First-principles data

DFT-PBEsol gives ordered GeS<sub>0.5</sub>Te<sub>0.5</sub> (Cm) (-1.2% uniaxial strain along [100]) a calculated band gap of 0.34 eV. hybrid DFT (HSE06) gives Li<sub>2</sub>VNbO<sub>6</sub> (R-3) (on the lattice of Li2TaNbO6) a calculated band gap of 2.21 eV. DFT (r2SCAN) predicts that TaMoN<sub>2</sub> (P3m1) (-0.5% uniaxial strain along [0001]) has a calculated band gap of 0.00 eV. DFT-PBEsol predicts that SnTiO2S2 (Cmmm) has a calculated band gap of 0.31 eV. LAK predicts that HfNiGe (F-43m) (on the lattice of HfNiSn) has a calculated band gap of 0.63 eV. PBE0@PBE predicts that Ga<sub>5</sub>AlP<sub>3</sub>As<sub>3</sub> (Pm) (+3.6% biaxial strain in the (010) plane) has a calculated band gap of 1.68 eV. DFT-PBE gives ilmenite-type MnGeO<sub>3</sub> (R-3) a calculated band gap of 1.14 eV. DFT-PBEsol gives NbWO<sub>4</sub> (Cmmm) (+3.6% biaxial strain in the (001) plane) a calculated band gap of 0.00 eV. DFT-PBE gives CrNbS4 (P-6m2) (-0.5% biaxial strain in the (0001) plane) (remark: doubtful) a calculated band gap of 0.00 eV. DFT (LDA) predicts that VGe<sub>2</sub>Bi (R3m) has a calculated band gap of 0.00 eV. In experiments on LiNbO3 (R3c), the optical gap is 3.8 eV (single crystal, approximate, absorption edge at 330 nm). HSE06@PBE gives LiNbO<sub>3</sub> (P4/mbm) a calculated band gap of 3.61 eV. DFT-PBEsol predicts that ordered In<sub>0.5</sub>GaAl<sub>0.5</sub>O<sub>3</sub> (Cm) (+1.5% biaxial strain in the (100) plane) has a calculated band gap of 1.91 eV. r2SCAN+rVV10 gives ordered W<sub>0.5</sub>Mo<sub>0.5</sub>NBr (P-6m2) (at 5 GPa) a calculated band gap of 0.00 eV. PBE+D3(BJ) predicts that ZnSiO<sub>3</sub> (C2/m) has a calculated band gap of 2.60 eV. HSE06@PBE predicts that a freestanding sheet of ordered Hg<sub>0.5</sub>Zn<sub>0.5</sub>Cl<sub>2</sub> (+1.5% uniaxial strain in its plane, at right angles to a shortest lattice vector) has a calculated band gap of 3.86 eV. DFT-PBEsol predicts that a freestanding sheet of SnCdS<sub>2</sub> (on the lattice of SnCdSe2) has a calculated band gap of 1.49 eV.